Within scalar-relativistic PBE0, a free pair of neutral selenium and krypton atoms (state: lowest found, energy reference: free atoms) (remark: not checked against measurements) is found to have an interaction potential at an internuclear distance of 2.2 Å of 1.470 eV, an interaction potential at an internuclear distance of 2.4 Å of 1.089 eV, an interaction potential at an internuclear distance of 2.6 Å of 0.686 eV, an interaction potential at an internuclear distance of 2.8 Å of 0.331 eV, an interaction potential at an internuclear distance of 3 Å of 0.153 eV and an interaction potential at an internuclear distance of 3.25 Å of 0.052 eV. a free pair of neutral sodium and krypton atoms (state: lowest found, energy reference: free atoms) was studied in scalar-relativistic CCSD(T) (remark: not checked against measurements), where its interaction potential at an internuclear distance of 0.5 Å equals 832.2 eV, its interaction potential at an internuclear distance of 0.6 Å equals 490.1 eV, its interaction potential at an internuclear distance of 0.7 Å equals 289.1 eV, its interaction potential at an internuclear distance of 0.8 Å equals 175.8 eV, its interaction potential at an internuclear distance of 0.9 Å equals 112.7 eV and its interaction potential at an internuclear distance of 1 Å equals 76.18 eV. Within scalar-relativistic CCSD(T), an isolated pair of neutral Ag and Re atoms (lowest electronic state found, relative to the separate atoms) (remark: not checked against measurements) is found to have an interaction potential at an internuclear distance of 0.4 Å of 7896.3 eV and an interaction potential at an internuclear distance of 1 Å of 257.5 eV. a free pair of neutral boron and sodium atoms (state: lowest found, energy reference: free atoms) was studied in scalar-relativistic PBE0 (remark: not checked against measurements), where its interaction potential at an internuclear distance of 1.2 Å equals 8.699 eV, its interaction potential at an internuclear distance of 1.3 Å equals 6.304 eV, its interaction potential at an internuclear distance of 1.4 Å equals 4.468 eV, its interaction potential at an internuclear distance of 1.5 Å equals 3.046 eV, its interaction potential at an internuclear distance of 1.6 Å equals 1.959 eV and its interaction potential at an internuclear distance of 1.8 Å equals 0.565 eV. a free pair of neutral sulfur and vanadium atoms (state: lowest found, energy reference: free atoms) was studied in scalar-relativistic PBE0 (remark: not checked against measurements), where its interaction potential at an internuclear distance of 0.5 Å equals 791.8 eV, its interaction potential at an internuclear distance of 0.6 Å equals 470.7 eV, its interaction potential at an internuclear distance of 0.7 Å equals 295.0 eV, its interaction potential at an internuclear distance of 0.8 Å equals 179.6 eV, its interaction potential at an internuclear distance of 0.9 Å equals 107.5 eV and its interaction potential at an internuclear distance of 1 Å equals 65.84 eV. a free pair of neutral rhodium and bismuth atoms (state: lowest found, energy reference: free atoms) was studied in scalar-relativistic MP2 (remark: not checked against measurements; lacks spin-orbit coupling, which matters here; far from CCSD(T), as second order isn't enough), where its interaction potential at an internuclear distance of 1.8 Å equals 4.448 eV, its interaction potential at an internuclear distance of 2 Å equals -1.644 eV, its interaction potential at an internuclear distance of 2.2 Å equals -3.801 eV and its interaction potential at an internuclear distance of 2.4 Å equals -4.307 eV. a free pair of neutral tin and thallium atoms (state: lowest found, energy reference: free atoms) was studied in scalar-relativistic r2SCAN (remark: not checked against measurements), where its interaction potential at an internuclear distance of 0.4 Å equals 8776.3 eV, its interaction potential at an internuclear distance of 0.45 Å equals 6144.0 eV, its interaction potential at an internuclear distance of 0.5 Å equals 4455.9 eV, its interaction potential at an internuclear distance of 0.6 Å equals 2510.6 eV, its interaction potential at an internuclear distance of 0.7 Å equals 1457.1 eV and its interaction potential at an internuclear distance of 0.8 Å equals 872.6 eV. Within scalar-relativistic MP2, an isolated pair of neutral Na and Cl atoms (lowest electronic state found, relative to the separate atoms) (remark: not checked against measurements) is found to have an interaction potential at an internuclear distance of 0.125 Å of 9578.8 eV, an interaction potential at an internuclear distance of 0.15 Å of 7050.2 eV, an interaction potential at an internuclear distance of 0.2 Å of 4132.6 eV, an interaction potential at an internuclear distance of 0.25 Å of 2596.2 eV, an interaction potential at an internuclear distance of 0.3 Å of 1733.3 eV and an interaction potential at an internuclear distance of 0.35 Å of 1222.7 eV. a free pair of neutral lithium and antimony atoms (state: lowest found, energy reference: free atoms) was studied in scalar-relativistic Hartree-Fock (remark: not checked against measurements), where its interaction potential at an internuclear distance of 1.4 Å equals 9.961 eV, its interaction potential at an internuclear distance of 1.5 Å equals 7.398 eV, its interaction potential at an internuclear distance of 1.6 Å equals 5.302 eV, its interaction potential at an internuclear distance of 1.8 Å equals 2.575 eV, its interaction potential at an internuclear distance of 2 Å equals 0.988 eV and its interaction potential at an internuclear distance of 2.2 Å equals -0.022 eV. a free pair of neutral aluminum and zinc atoms (state: lowest found, energy reference: free atoms) was studied in scalar-relativistic PBE0 (remark: not checked against measurements), where its interaction potential at an internuclear distance of 1.8 Å equals 2.749 eV, its interaction potential at an internuclear distance of 2 Å equals 0.951 eV, its interaction potential at an internuclear distance of 2.2 Å equals 0.089 eV and its interaction potential at an internuclear distance of 2.4 Å equals -0.278 eV. Within scalar-relativistic ωB97M-V, a free pair of neutral sulfur and krypton atoms (state: lowest found, energy reference: free atoms) (remark: not checked against measurements) is found to have an interaction potential at an internuclear distance of 1.1 Å of 77.95 eV, an interaction potential at an internuclear distance of 1.2 Å of 51.06 eV, an interaction potential at an internuclear distance of 1.3 Å of 33.16 eV, an interaction potential at an internuclear distance of 1.4 Å of 21.40 eV, an interaction potential at an internuclear distance of 1.5 Å of 13.75 eV and an interaction potential at an internuclear distance of 1.6 Å of 8.804 eV. Within scalar-relativistic r2SCAN, a free pair of neutral strontium and indium atoms (state: lowest found, energy reference: free atoms) (remark: not checked against measurements) is found to have an interaction potential at an internuclear distance of 0.3 Å of 10982.3 eV, an interaction potential at an internuclear distance of 0.35 Å of 7518.6 eV, an interaction potential at an internuclear distance of 0.4 Å of 5258.1 eV, an interaction potential at an internuclear distance of 0.45 Å of 3714.3 eV, an interaction potential at an internuclear distance of 0.5 Å of 2711.3 eV and an interaction potential at an internuclear distance of 0.6 Å of 1559.2 eV. Within scalar-relativistic PBE0, a free pair of neutral lithium and silver atoms (state: lowest found, energy reference: free atoms) (remark: not checked against measurements) is found to have an interaction potential at an internuclear distance of 0.35 Å of 832.7 eV, an interaction potential at an internuclear distance of 0.4 Å of 584.1 eV, an interaction potential at an internuclear distance of 0.45 Å of 420.2 eV, an interaction potential at an internuclear distance of 0.5 Å of 309.9 eV, an interaction potential at an internuclear distance of 0.6 Å of 179.9 eV and an interaction potential at an internuclear distance of 0.7 Å of 110.3 eV. Within scalar-relativistic LDA, a free pair of neutral neon and cesium atoms (state: lowest found, energy reference: free atoms) (remark: not checked against measurements) is found to have an interaction potential at an internuclear distance of 0.2 Å of 9706.6 eV, an interaction potential at an internuclear distance of 0.25 Å of 5977.6 eV, an interaction potential at an internuclear distance of 0.3 Å of 3967.8 eV, an interaction potential at an internuclear distance of 0.4 Å of 1964.9 eV, an interaction potential at an internuclear distance of 0.45 Å of 1420.0 eV and an interaction potential at an internuclear distance of 0.5 Å of 1050.3 eV. a free pair of neutral xenon and tungsten atoms (state: lowest found, energy reference: free atoms) was studied in scalar-relativistic MP2 (remark: not checked against measurements; lacks spin-orbit coupling, which matters here), where its interaction potential at an internuclear distance of 2 Å equals 6.016 eV, its interaction potential at an internuclear distance of 2.4 Å equals 1.273 eV, its interaction potential at an internuclear distance of 2.6 Å equals 0.513 eV, its interaction potential at an internuclear distance of 2.8 Å equals 0.178 eV, its interaction potential at an internuclear distance of 3 Å equals 0.027 eV and its interaction potential at an internuclear distance of 3.25 Å equals -0.050 eV. a free pair of neutral rubidium and antimony atoms (state: lowest found, energy reference: free atoms) was studied in scalar-relativistic ωB97M-V (remark: not checked against measurements), where its interaction potential at an internuclear distance of 0.3 Å equals 11078.2 eV, its interaction potential at an internuclear distance of 0.35 Å equals 7587.6 eV, its interaction potential at an internuclear distance of 0.4 Å equals 5281.8 eV, its interaction potential at an internuclear distance of 0.45 Å equals 3740.4 eV, its interaction potential at an internuclear distance of 0.5 Å equals 2740.8 eV and its interaction potential at an internuclear distance of 0.6 Å equals 1585.2 eV. a free pair of neutral sulfur and chlorine atoms (state: lowest found, energy reference: free atoms) was studied in scalar-relativistic CCSD(T) (remark: not checked against measurements), where its interaction potential at an internuclear distance of 1 Å equals 75.03 eV, its interaction potential at an internuclear distance of 1.1 Å equals 46.02 eV, its interaction potential at an internuclear distance of 1.2 Å equals 27.12 eV, its interaction potential at an internuclear distance of 1.3 Å equals 15.11 eV, its interaction potential at an internuclear distance of 1.4 Å equals 7.586 eV and its interaction potential at an internuclear distance of 1.5 Å equals 2.949 eV. a free pair of neutral magnesium and molybdenum atoms (state: lowest found, energy reference: free atoms) was studied in scalar-relativistic LDA (remark: not checked against measurements), where its interaction potential at an internuclear distance of 0.5 Å equals 1001.2 eV, its interaction potential at an internuclear distance of 0.6 Å equals 553.4 eV, its interaction potential at an internuclear distance of 0.7 Å equals 330.5 eV, its interaction potential at an internuclear distance of 0.8 Å equals 212.1 eV, its interaction potential at an internuclear distance of 0.9 Å equals 140.6 eV and its interaction potential at an internuclear distance of 1 Å equals 94.16 eV. an isolated pair of neutral Br and Xe atoms (lowest electronic state found, relative to the separate atoms) was studied in scalar-relativistic PBE0 (remark: not checked against measurements), where its interaction potential at an internuclear distance of 1.3 Å equals 79.26 eV, its interaction potential at an internuclear distance of 1.4 Å equals 55.17 eV, its interaction potential at an internuclear distance of 1.5 Å equals 38.51 eV, its interaction potential at an internuclear distance of 1.6 Å equals 27.06 eV, its interaction potential at an internuclear distance of 1.8 Å equals 13.54 eV and its interaction potential at an internuclear distance of 2 Å equals 6.597 eV. an isolated pair of neutral Ga and Ru atoms (lowest electronic state found, relative to the separate atoms) was studied in scalar-relativistic Hartree-Fock (remark: not checked against measurements), where its interaction potential at an internuclear distance of 2.2 Å equals 0.469 eV. Within scalar-relativistic MP2, a free pair of neutral rhodium and lutetium atoms (state: lowest found, energy reference: free atoms) (remark: not checked against measurements; less sure, as one determinant describes the pair poorly) is found to have an interaction potential at an internuclear distance of 0.9 Å of 352.3 eV, an interaction potential at an internuclear distance of 1 Å of 206.6 eV, an interaction potential at an internuclear distance of 1.1 Å of 122.2 eV, an interaction potential at an internuclear distance of 1.2 Å of 71.90 eV, an interaction potential at an internuclear distance of 1.3 Å of 41.20 eV and an interaction potential at an internuclear distance of 1.4 Å of 22.19 eV. a free pair of neutral antimony and lead atoms (state: lowest found, energy reference: free atoms) was studied in scalar-relativistic Hartree-Fock (remark: not checked against measurements), where its interaction potential at an internuclear distance of 0.4 Å equals 9006.0 eV, its interaction potential at an internuclear distance of 0.45 Å equals 6331.0 eV, its interaction potential at an internuclear distance of 0.5 Å equals 4611.9 eV, its interaction potential at an internuclear distance of 0.6 Å equals 2612.6 eV, its interaction potential at an internuclear distance of 0.7 Å equals 1528.1 eV and its interaction potential at an internuclear distance of 0.8 Å equals 928.2 eV. a free pair of neutral magnesium and thallium atoms (state: lowest found, energy reference: free atoms) was studied in scalar-relativistic ωB97M-V (remark: not checked against measurements), where its interaction potential at an internuclear distance of 0.25 Å equals 9197.6 eV, its interaction potential at an internuclear distance of 0.3 Å equals 5909.7 eV, its interaction potential at an internuclear distance of 0.35 Å equals 3992.4 eV, its interaction potential at an internuclear distance of 0.4 Å equals 2796.9 eV, its interaction potential at an internuclear distance of 0.45 Å equals 2004.0 eV and its interaction potential at an internuclear distance of 0.5 Å equals 1459.1 eV. Within scalar-relativistic r2SCAN, a free pair of neutral silicon and vanadium atoms (state: lowest found, energy reference: free atoms) (remark: not checked against measurements) is found to have an interaction potential at an internuclear distance of 0.45 Å of 939.0 eV, an interaction potential at an internuclear distance of 0.5 Å of 697.7 eV, an interaction potential at an internuclear distance of 0.6 Å of 415.4 eV and an interaction potential at an internuclear distance of 0.7 Å of 266.4 eV.